Crystal  Symmetry  Case  Method  Remark  Result  experimental value
cubic gold  Fm-3m  -  GGA-PBE  -  DOS near EF (about ±0.2 eV) 0.291 states/eV per atom; average band velocity magnitude at EF 13.29 10⁵ m/s; G_VRH 18.61 GPa; Young's modulus E in the Hill approximation 53.47 GPa; elastic constant C11 154.8 GPa; elastic constant C12 132.9 GPa  shear modulus = 27 GPa (fcc), Young's modulus = 79 GPa (fcc), C11 = 192.5 GPa (fcc, single crystal, 300 K), C12 = 157 GPa (fcc)
monoclinic Zr5C2N3  C2/m  at the lattice parameters of Ti5C2N3  GGA-PBEsol  -  DOS near EF (about ±0.2 eV) 0.221 states/eV per atom  -
orthorhombic ordered Zr0.5Ti0.5NbSi2  Pmm2  -  GGA-PBE  doubtful: the k-mesh, or the interpolation on it, may be too coarse  DOS near EF (about ±0.2 eV) 0.482 states/eV per atom  -
trigonal PdTeSe  P3m1  under biaxial strain of +2% in the (11-20) plane  LDA (VWN)  -  DOS near EF (about ±0.2 eV) 0.480 states/eV per atom  -
hexagonal Hf2W2CN3  P-6m2  -  GGA-PBE  -  DOS near EF (about ±0.2 eV) 0.448 states/eV per atom  -
CaCoO2  P4/mmm  +1% uniaxial strain along [100]  PW91  -  DOS near EF (about ±0.2 eV) 0.772 states/eV per atom; average band velocity magnitude at EF 2.679 10⁵ m/s; spin polarization near the Fermi level -73.83 %; largest local magnetic moment (spin contribution) 1.671 μB  -
rocksalt scandium antimonide  -  -  AM05  -  DOS near EF (about ±0.2 eV) 0.186 states/eV per atom; average band velocity magnitude at EF 6.914 10⁵ m/s  -
rhombohedral ordered Ta0.8Nb0.2C  R-3m  -  LDA (VWN)  -  DOS near EF (about ±0.2 eV) 0.355 states/eV per atom  -